Crystal, Symmetry, Functional, DOS within ~0.4 eV of EF [states/eV per atom]
In2ScAgPd2, I4mm, OFR2, 0.341